DFT results

Task: estimate the binary-encounter-Bethe (BEB) theory on Hartree-Fock orbitals with an ωB97M-V threshold result for gaseous Rh(CO)2 (name: dicarbonylrhodium) (remark: not checked against measurements; its ionization threshold is unsure; Hartree-Fock's electronic state may differ from DFT's).
Answer: peak value of the total electron ionisation cross-section Q$_{ion}$ 11.1 Å² and electron kinetic energy at the ionisation cross-section peak (E$_{peak}$) 88 eV

Task: estimate the RPBE//rev-vdW-DF2 result for the dissociation of adsorbed O$_2$ into 2 O adatoms on Ru(10$\bar{1}$5) with C$_2$H$_5$ preadsorbed at 5.9 nm⁻² (1.35 nm² cell) (remark: the layer has a lower arrangement that the search missed; the layer rearranges into a higher form than its reference, and a lower one may exist; the search may have missed a lower arrangement of the layer).
Answer: change in apparent activation energy relative to the clean surface, both measured from the gas phase 1.51 eV

Task: estimate the r2SCAN-D4//ωB97X-D3(BJ) result for the gas-phase dissociative electron attachment e⁻ + AlMe2(CH2Ph) → AlMe(CH2Ph)⁻ + CH3 (remark: not checked against measurements).
Answer: E$_{th}$ (thermochemical, 0 K) 2.17 eV

Q: What does transition-state theory on CCSD(T)//PBE0-D3(BJ) give for the gas-phase reaction BCl2(O2CH) → BHCl2 + CO2 (remark: not checked against measurements)?
A: The log10 k$_{uni}$ (s⁻¹) in the high-pressure limit at 200 °C is -6.8, the log10 k$_{uni}$ (s⁻¹) in the high-pressure limit at 300 °C is -3.4 and the log10 k$_{uni}$ (s⁻¹) in the high-pressure limit at 400 °C is -1.0.

Task: estimate the r2SCAN on r2SCAN+rVV10 geometries result for the reaction Si-O + H2O → Si-OH + H-O of one molecule with one Si-O bond in porous organosilicate glass (SiCOH) with a CH3:Si ratio of 2:3 (Si$_{27}$C$_{18}$O$_{45}$H$_{54}$ model) (at one 1.63 Å bond picked as typical, with the attacked Si bonded to 3 O and 1 C, and the leaving O to 2 Si at an angle of 134° to the bond) (remark: barely checked against measurements; the glass is a bond-switching model; probably about 0.2 eV too low, to judge by coupled cluster on molecules).
Answer: energy of the activated complex relative to the free gas and the bare glass 1.44 eV and energy barrier relative to the most stable pre-reaction complex at the bond 1.73 eV

Task: estimate the DD-r2SCAN result for the point defect Si$_{i}$ in 4H-SiC (net spin 1 μB at charge +3 and 0 μB at charge +2) (remark: one charge is never the lowest (negative U); such values missed their lab check).
Answer: vertical photoluminescence energy for electron capture at charge +3 2.08 eV, vertical optical transition energy for electron ionization at q = +2 2.84 eV, vertical photoluminescence energy for hole capture at charge +2 0.66 eV and vertical photoionisation energy for hole release from charge state +3 1.42 eV

Task: estimate the r2SCAN+rVV10 result for a free-standing wurtzite (P6_3mc) AlN(0001) slab with 10 cation layers (bare) (remark: this method missed its lab check).
Answer: percent change in the distance between cation planes 7 and 8 with respect to the bulk (counting from the positively polarized surface) -0.8 %, percent change in the distance between cation planes 8 and 9 with respect to the bulk (counting from the positively polarized surface) -0.7 % and percent change in the distance between cation planes 9 and 10 with respect to the bulk (counting from the positively polarized surface) -1.0 %

Q: What does DFT (r2SCAN) give for the point defect P$_{i}$ in ZrHfO$_4$ in P$\bar{1}$, #2 (an ordered alloy)?
A: The Bader charge on P for defect charge state q = +5 is 3.77 e, the Bader charge on P for defect charge state q = +3 is 2.44 e, the Bader charge on P for defect charge state q = +1 is 1.00 e, the Bader charge on P for defect charge state q = -1 is -0.20 e and the Bader charge on P for defect charge state q = -3 is -1.26 e.